PBEsol run on orthorhombic Sc6GaN7 [Immm, no. 71] finished: d_max from N to its first coordination shell = 2.235 angstrom
PBEsol run on Sn3Ge2SiN8 [C2/m], +2% uniaxial strain along [001] finished: d_max from N to its first coordination shell = 2.156 angstrom, strain averaged over the two transverse directions = -0.482 %
PBEsol run on monoclinic Rb4NCl [C2/m, no. 12], under biaxial strain of -3.6% in the (001) plane finished: d_max from N to its first coordination shell = 2.861 angstrom, ε_⊥ (normal to the (001) plane) = 1.575 %
PBEsol run on orthorhombic TaW3C2N2 [Pmm2, no. 25], under biaxial strain of -1% in the (001) plane finished: d_max from N to its first coordination shell = 2.215 angstrom, ε_⊥ (normal to the (001) plane) = 0.566 %
r2SCAN run on monoclinic Sc3Al2N5 [C2/m, no. 12], under biaxial strain of -1.5% in the (100) plane finished: d_max from N to its first coordination shell = 2.295 angstrom, ε_⊥ (normal to the (100) plane) = 0.742 %
r2SCAN run on orthorhombic MnSiN2 [Pna2_1, no. 33], under biaxial strain of -0.5% in the (010) plane finished: d_max from N to its first coordination shell = 1.747 angstrom, ε_⊥ (normal to the (010) plane) = 0.435 %
PBEsol run on monoclinic CsReN2F2 [C2/c, no. 15], +1% uniaxial deformation along [100] finished: d_max from N to its first coordination shell = 1.744 angstrom, strain averaged over the two transverse directions = -0.182 %
PBEsol run on Sc5Al2N7 [C2/m], -1% biaxial strain in the (001) plane finished: d_max from N to its first coordination shell = 2.251 angstrom, ε_⊥ (normal to the (001) plane) = 0.598 %
PBEsol run on monoclinic SnGeSiN4 [Cm, no. 8], under biaxial strain of -0.5% in the (001) plane finished: d_max from N to its first coordination shell = 2.134 angstrom, ε_⊥ (normal to the (001) plane) = 0.193 %
PBEsol run on TaNbV2N4 [Pmm2] finished: d_max from N to its first coordination shell = 2.171 angstrom
PBEsol run on Zn2BiNbN4 [Pm], +0.75% biaxial strain in the (010) plane finished: d_max from N to its first coordination shell = 2.360 angstrom, ε_⊥ (normal to the (010) plane) = -0.436 %
r2SCAN run on orthorhombic TaNb4N5 [Amm2, no. 38], under biaxial strain of +1.5% in the (001) plane finished: d_max from N to its first coordination shell = 2.263 angstrom, ε_⊥ (normal to the (001) plane) = -0.813 %
r2SCAN run on Hf2Nb2CN3 [Pm], +1.5% biaxial strain in the (001) plane finished: d_max from N to its first coordination shell = 2.461 angstrom, ε_⊥ (normal to the (001) plane) = -1.074 %